Fe4Mn4Ti3Zr (P-4m2), (112) surface plane | r2SCAN | surface energy σ: 2.2 J m⁻²
LiCr4Se5 (I4/m), (100) surface | r²SCAN+rVV10 | surface energy σ: 0.7 J m⁻²
Ir9MnMo2 (R-3m), (02-21) surface plane | r²SCAN+rVV10 | surface energy σ: 3.2 J m⁻²
Th2Se3 (Pnma), (102) surface plane | r2SCAN | surface energy σ: 0.8 J m⁻²
Sn2Ru4TaLu (P4/mmm), (001) surface plane | r2SCAN | surface energy σ: 2.1 J m⁻²
Mn11V3Nb4 (P-3m1), (10-13) surface plane | PBEsol | surface energy σ: 3.2 J m⁻²
VTe2 (Pnnm), (120) surface | r²SCAN+rVV10 | surface energy σ: 0.7 J m⁻²
Ni2CrS4 (Imma), (110) surface | r2SCAN | surface energy σ: 0.7 J m⁻²